DFT results

r²SCAN gives SrCoAgP [P4/nmm, #129] a d(log moment)/d(log volume) of 1.33 and a bulk modulus of 63.7 GPa.

r²SCAN predicts that ThFe2Si2 [I4/mmm, #139] has a d(log moment)/d(log volume) of 1.59 and a bulk modulus of 125 GPa.